Task: estimate the DFT (r²SCAN) result for rhombohedral CrF6Rh [R-3, rhombohedral] (start: r²SCAN).
Answer: band gap of the r2SCAN run from which G0W0 starts 1.79 eV